Calculated properties

Rb3Ca2Cl7 (space group I4/mmm), (110) plane strained biaxially by +2% | PBEsol | computed bandgap 4.8 eV
TaTi2Ni2Si3 (space group Pm), lattice parameters set to HfTi2Ni2Si3 values | vdW-DF | computed bandgap 0.0 eV